Simulation summary

Sc4SnGeN (Cmcm) was studied in BEEF-vdW (remark: doubtful: it includes the strain energy of another functional's geometry), where its energy of mixing from Sc4Sn2N and Sc4Ge2N in the I4/mmm structure equals 16.77 meV/atom.